DFT results

formula & case & theory & remark & result \\
\hline
Ta diffusion along the (10-13)[1-210] symmetric tilt grain boundary in hcp Ru & - & RPBE & the same calculation in r2SCAN missed its lab check & activation energy including any defect formation (along [1-210]) 3.25 eV; activation energy including any defect formation (along [30-3-2]) 4.71 eV; activation energy in the easiest direction minus the bulk's -1.50 eV; activation energy in the easiest direction minus the bulk's, plus the segregation energy -2.04 eV \\
B diffusion along the Σ5 (001) twist grain boundary in bcc Mo & - & r2SCAN & this method missed its lab check & activation energy including any defect formation (along [310]) 1.88 eV; activation energy including any defect formation (along [-130]) 1.88 eV; activation energy in the easiest direction minus the bulk's 0.59 eV; activation energy in the easiest direction minus the bulk's, plus the segregation energy -2.86 eV \\
Ru diffusion along the coincidence interface of Rh(111) with Ta-terminated WC-type TaN(0001) & matched at 16:13 surface cells, rotated by 13.9°, TaN strained by 1.5% and 1.5% & r2SCAN & this method missed its lab check; an idealized interface & activation energy including any defect formation (along [-101]) 2.98 eV; activation energy including any defect formation (along [1-21]) 2.98 eV \\
B diffusion along the Σ5 (210)[001] symmetric tilt grain boundary in fcc Ir & - & RPBE & the same calculation in r2SCAN missed its lab check & activation energy including any defect formation (along [001]) 1.46 eV; activation energy including any defect formation (along [1-20]) 1.89 eV; activation energy in the easiest direction minus the bulk's -0.80 eV; activation energy in the easiest direction minus the bulk's, plus the segregation energy -2.48 eV \\
Si self-diffusion along the Σ7 (321)[-111] symmetric tilt grain boundary in diamond-cubic Si & charge 0 & HSE06 & not checked against measurements & activation energy including any defect formation (along [-111]) 3.15 eV; activation energy including any defect formation (along [1-45]) 3.33 eV \\
Si diffusion along the coincidence interface of Rh(111) with bcc Ta(110) & matched at 6:5 surface cells, rotated by 19.5°, Ta strained by -0.4% and -2.4% & RPBE & the same calculation in r2SCAN missed its lab check; an idealized interface; metastable, as the host can rebuild around the defect; may depend on the cell's width & activation energy including any defect formation (along [-101]) 1.91 eV; activation energy including any defect formation (along [1-21]) 1.91 eV; activation energy in the easiest direction minus the bulk's -0.71 eV; activation energy in the easiest direction minus the bulk's, plus the segregation energy -0.80 eV \\
W self-diffusion along the coincidence interface of W(110) with Al-terminated α-Al2O3(0001) & matched at 11:4 surface cells, rotated by 7.1°, Al2O3 strained by 3% and -3.4% & RPBE & the same calculation in r2SCAN missed its lab check; an idealized interface; metastable, as the host can rebuild around the defect; the cell's two interfaces act on each other across the thin layer & activation energy including any defect formation (along [-111]) 2.64 eV; activation energy including any defect formation (along [1-12]) 2.64 eV \\
intergranular diffusion of Br along the Σ5 (310)[001] symmetrical tilt boundary in fcc Rh & - & r2SCAN & this method missed its lab check & activation energy including any defect formation (along [001]) 1.64 eV; activation energy including any defect formation (along [1-30]) 1.64 eV; activation energy in the easiest direction minus the bulk's -1.24 eV; activation energy in the easiest direction minus the bulk's, plus the segregation energy -2.82 eV \\
diffusion of F along the W(110)–TiN(111) coincidence boundary, TiN being N-terminated & matched at 14:13 surface cells, rotated by 0.8°, TiN strained by 0.8% and -2.2% & r2SCAN & this method missed its lab check; an idealized interface; metastable, as the host can rebuild around the defect & activation energy including any defect formation (along [-111]) 3.14 eV; activation energy including any defect formation (along [1-12]) 3.14 eV; activation energy in the easiest direction minus the bulk's 2.19 eV; activation energy in the easiest direction minus the bulk's, plus the segregation energy -1.63 eV \\
palladium diffusion along the CSL heterointerface of Cu(111) and N-terminated TaN(0001) in the WC structure & matched at 4:3 surface cells, rotated by 30°, TaN strained by -0.6% and -0.6% & r2SCAN & this method missed its lab check; an idealized interface & activation energy including any defect formation (along [-101]) 1.54 eV; activation energy including any defect formation (along [1-21]) 1.54 eV; activation energy in the easiest direction minus the bulk's -0.52 eV; activation energy in the easiest direction minus the bulk's, plus the segregation energy -0.55 eV \\
intergranular diffusion of Ta along the Σ5 (210)[001] symmetrical tilt boundary in fcc Cu & - & RPBE & the same calculation in r2SCAN missed its lab check & activation energy including any defect formation (along [1-20]) 1.52 eV \\
P diffusion along the coherent interface of Rh(111) with Ru(0001) & matched at 1:1 surface cells, rotated by 0°, Ru strained by -0.6% and -0.6% & PBEsol & the same calculation in r2SCAN missed its lab check; an idealized interface & activation energy including any defect formation (along [-101]) 2.34 eV; activation energy including any defect formation (along [1-21]) 2.34 eV; activation energy in the easiest direction minus the bulk's -0.18 eV; activation energy in the easiest direction minus the bulk's, plus the segregation energy -0.19 eV \\